Computed values

crystal & symmetry & system & theory & remark & result \\
\hline
NiCu3O6 & Cmmm & H substituting for O (4-fold site), 1 in 18 & PBEsol+DMFT & - & largest lasting magnetic moment of any d shell in the paramagnetic regime 1.051 Bohr magnetons; largest instantaneous d-shell moment m$_{inst}$ 1.494 Bohr magnetons \\
LaYIn6 & P4/mmm & - & PBEsol & - & average DOS within approximately ±0.4 eV of the Fermi level 0.455 states/eV per atom \\
SnTaSe$_{2}$(11-20) & P-6m2 & 8.5 Å thick layer & HSE06 & doubtful: it includes the strain energy of another functional's geometry & E$_{surf}$ 0.87 J/m^2 \\
Ba3LaRu2O9 & P63/mmc & N substituting for O (6-fold site), 1 in 18 & HSE06 & - & calculated widest gap in the density of states around E$_{F}$ 0.852 eV; calculated HOMO-LUMO energy gap ΔE$_{HL}$ 0.852 eV; total spin magnetic moment of the cell 7 Bohr magnetons; largest single-site spin moment (m$_{max}$) 1.590 Bohr magnetons \\
Al$_{2}$GaLa$_{5}$ & I4/mcm & neutral Al vacancy, 32-atom cell, chemical potentials of the pure elements & PET-OMat-S (machine-learned potential) & - & formation enthalpy 1.29 eV \\
AgAu$_{3}$(11-20) & P-6m2 & 8.6 Å thick layer & r2SCAN & - & work function φ 4.72 eV \\
TlK$_{2}$Cl$_{3}$(001) & Immm & 13.3 Å thick layer & rVV10+SOC & - & electron affinity (EA) 1.80 eV \\
MoLa$_{3}$O$_{6}$ & R-3 & neutral interstitial Cu atom, 40 atoms per supercell & r2SCAN & not the ground state & largest single-site spin moment (m$_{max}$) 1.959 Bohr magnetons \\
Ni$_{3}$PdCo$_{2}$Fe$_{6}$ & P2/m & neutral Ni antisite on the Fe site (next to 2 Co, 4 Fe, 5 Ni and 1 Pd), 24-atom cell, chemical potentials of the pure elements & HSE06 & doubtful: it includes the strain energy of another functional's geometry & formation enthalpy -0.27 eV \\
GaInFeO$_{4}$ & Imma & neutral Ga vacancy, 28-atom cell, chemical potentials of the pure elements & r2SCAN+rVV10 & - & formation enthalpy 2.94 eV \\
epsilon-InSe & - & Zr incorporated on the In sublattice (site 1 of 2), on 1 of 16 sublattice sites & r2SCAN+D3(BJ) & - & lattice parameter along the a axis 4.054 Å; lattice parameter c 16.54 Å; average distance from the dopant site to its 4 nearest neighbors 2.680 Å; lattice volume change on a per-atom basis -0.513 % \\
Ag2Al & P-62m & neutral Al interstitial, 27-atom cell, Al-rich & r2SCAN & - & formation enthalpy 3.28 eV \\
TlLa$_{2}$NaSe$_{2}$S$_{2}$ & P2/m & - & PBEsol & - & m$_{e}$* 0.77 m_0 \\
Tl$_{3}$Na$_{2}$Br$_{5}$ & C2/m & - & r2SCAN & - & hole effective mass m$_{h}$* harmonically averaged over directions 1.039 m_0 \\
SnPd$_{6}$Ca$_{2}$ & P-3m1 & - & TM & doubtful: it includes the strain energy of another functional's geometry & formation enthalpy -0.51 eV atom⁻¹ \\
ordered HgSe$_{0.75}$S$_{0.25}$ & Pm & - & rev-vdW-DF2 & - & formation enthalpy -0.12 eV atom⁻¹ \\
ordered In$_{0.25}$Al$_{0.75}$As$_{0.5}$Sb$_{0.5}$(11-20) & R3m & 10.6 Å thick layer & r2SCAN+D3(BJ)-ATM & - & electron affinity (EA) 4.23 eV \\
AlGa$_{2}$Pd$_{4}$Sc(10-10) & R-3m & 3.8 Å thick layer & PBEsol & - & E$_{surf}$ 1.53 J/m^2 \\
Mg2Cd3S5 & I-4m2 & - & r2SCAN & - & atomic volume 24.2 Å³/atom \\
Hf$_{4}$TeSe$_{3}$H$_{4}$I$_{4}$ & R3m & - & PBE0-1/3 & doubtful: it includes the strain energy of another functional's geometry & E$_{mix}$ (ref. HfTeHI and HfSeHI, both R3m) 1.209 meV atom⁻¹ \\
PbSnSe2 & R-3m & (11-20) surface, 8.5 Å film & HISS & - & calculated min. direct gap 1.505 eV \\
PbPd$_{7}$As$_{2}$ & Fmmm & - & MACE-MPA-0 (machine-learned potential) & - & atomic volume 17.3 Å³/atom \\
SrPbBa$_{2}$O$_{4}$ & Cmmm & - & HSE06 & - & calculated bandgap 3.47 eV \\
AlGa$_{6}$As$_{7}$ & R3 & neutral Ga vacancy (site 1 of 2), 42-atom cell, chemical potentials of the pure elements & PBEsol & doubtful & formation enthalpy 3.08 eV \\